Calculated properties

ThSnBr6 (P-31c); r2SCAN+rVV10; density: 4.91 g/cm³; energy above competing phases: 57 meV/atom; cohesive energy: 3.83 eV/atom
cubic LiLa₂Mg₃ (P4₃32); r2SCAN; density: 3.55 g/cm³; energy above competing phases: 24 meV/atom; cohesive energy: 2.52 eV/atom; states at Fermi level: 0.74 per eV per atom
Ta4VC5 (I4/m); r2SCAN; density: 12.81 g/cm³; energy above competing phases: 21 meV/atom; states at Fermi level: 0.34 per eV per atom
trigonal InSnAsO₆ (P312); r2SCAN+rVV10; density: 6.61 g/cm³; cohesive energy: 4.61 eV/atom
monoclinic RaBaPt₂P₂ (P2₁); r2SCAN; density: 9.31 g/cm³; energy above competing phases: 14 meV/atom; cohesive energy: 4.78 eV/atom; states at Fermi level: 0.32 per eV per atom
trigonal copper(I) telluride (P-3m1); r2SCAN; density: 7.94 g/cm³; cohesive energy: 3.10 eV/atom; states at Fermi level: 0.436 per eV per atom; vs observed: Cu2Te (hexagonal, P6/mmm): density 7.27 g/cm³; Cu2Te (phase not stated): cohesive energy 3.18 eV per atom (heats of formation)
tetragonal LuTa₈Ru (P4/nmm); r2SCAN; density: 15.48 g/cm³; energy above competing phases: 33 meV/atom; cohesive energy: 7.54 eV/atom; states at Fermi level: 1.05 per eV per atom
rhombohedral InSnF₃ (R3c); optB86b-vdW; density: 4.93 g/cm³
tetragonal Ra₂Sc₂O₅ (P4/mmm); r2SCAN; density: 6.98 g/cm³; energy above competing phases: 50 meV/atom; cohesive energy: 6.08 eV/atom
tetragonal BaAl₄ (I4/mmm); PBE; density: 3.44 g/cm³; energy above competing phases: -97 meV/atom; cohesive energy: 3.37 eV/atom; states at Fermi level: 0.26 per eV per atom; vs observed: density 3.54 g/cm³ (X-ray density)
SmCoGe2 (Cmcm); r2SCAN; density: 8.16 g/cm³; energy above competing phases: -13 meV/atom; states at Fermi level: 0.45 per eV per atom
tetragonal CsYNi₄As₄ (P4/mmm); r2SCAN; density: 6.47 g/cm³; cohesive energy: 4.12 eV/atom; states at Fermi level: 0.47 per eV per atom
LiBaGe2 (Pnma); PBE; density: 4.64 g/cm³; energy above competing phases: -27 meV/atom; cohesive energy: 3.29 eV/atom; states at Fermi level: 0.28 per eV per atom
DyRu2Si2 (I4/mmm); r2SCAN; density: 8.49 g/cm³; energy above competing phases: -172 meV/atom; states at Fermi level: 0.42 per eV per atom
monoclinic lithium tellurate (P2₁/c); r2SCAN; density: 4.68 g/cm³; cohesive energy: 4.06 eV/atom; vs observed: Li2TeO4 (tetragonal, distorted inverse spinel, P4122): density 4.48 g/cm³ (measured density)
cubic uranium trisilicide (Pm-3m); r2SCAN; density: 8.32 g/cm³; states at Fermi level: 0.71 per eV per atom; vs observed: density 8.12 g/cm³ (X-ray)
monoclinic Ta₃S₂ (P2₁); r2SCAN; density: 10.58 g/cm³; energy above competing phases: 34 meV/atom; cohesive energy: 6.80 eV/atom
monoclinic NaEr(PO₄)F (C2/m); r2SCAN; density: 5.39 g/cm³; energy above competing phases: 4 meV/atom
tetragonal CsLi₂F₃ (P4/mmm); r2SCAN; density: 4.06 g/cm³; energy above competing phases: 60 meV/atom; cohesive energy: 4.09 eV/atom
LAU-type SiGeO₄ containing 2 bridging CF₂ groups; r2SCAN-D4; density: 2.61 g/cm³
tetragonal LaPtSi (I4₁md); r2SCAN; density: 9.02 g/cm³; energy above competing phases: -62 meV/atom; cohesive energy: 6.00 eV/atom; states at Fermi level: 0.62 per eV per atom
orthorhombic BaAcAl₆ (Pmm2); r2SCAN; density: 4.33 g/cm³; energy above competing phases: 8 meV/atom; cohesive energy: 3.73 eV/atom; states at Fermi level: 0.39 per eV per atom
tetragonal CsPt₅GaBi₂ (P4/mmm); r2SCAN+rVV10; density: 13.00 g/cm³; energy above competing phases: -5 meV/atom; cohesive energy: 4.80 eV/atom; states at Fermi level: 0.28 per eV per atom
orthorhombic ordered K₀.₅Na₂.₅P (Immm); r2SCAN+rVV10; density: 1.57 g/cm³; energy above competing phases: 65 meV/atom; cohesive energy: 2.11 eV/atom
trigonal Cu₂ZrGeS₄ (P3m1); PBE; density: 4.61 g/cm³; energy above competing phases: 124 meV/atom; cohesive energy: 4.29 eV/atom; states at Fermi level: 0.47 per eV per atom
hexagonal YAgGe (P-62m); PBE; density: 7.12 g/cm³; energy above competing phases: -77 meV/atom; cohesive energy: 4.16 eV/atom; states at Fermi level: 0.13 per eV per atom
tetragonal LiScHf₂Ge₂ (P-4m2); PBE; density: 8.28 g/cm³; energy above competing phases: 127 meV/atom; cohesive energy: 4.87 eV/atom; states at Fermi level: 0.73 per eV per atom
orthorhombic potassium molybdate (Pna2₁); r2SCAN; density: 3.03 g/cm³; energy above competing phases: 12 meV/atom; cohesive energy: 4.94 eV/atom; vs observed: K2MoO4 (monoclinic, C2/m): density 3.105 g/cm³ (X-ray powder diffraction)
tetragonal NiRhSn₄ (P4/mmm); r2SCAN; density: 8.55 g/cm³; energy above competing phases: -2 meV/atom; cohesive energy: 4.13 eV/atom; states at Fermi level: 0.38 per eV per atom
trigonal BaSrHgF₆ (P3m1); r2SCAN; density: 5.97 g/cm³; energy above competing phases: 29 meV/atom; cohesive energy: 4.38 eV/atom
cubic cadmium fluoride; r2SCAN; density: 6.39 g/cm³; energy above competing phases: -860 meV/atom; cohesive energy: 3.44 eV/atom; vs observed: density 6.33 g/cm³ (298 K), cohesive energy 229.8 kcal/mol
trigonal SrMg₂Bi₂ (P-3m1); r2SCAN+rVV10; density: 5.82 g/cm³; energy above competing phases: -105 meV/atom; cohesive energy: 2.89 eV/atom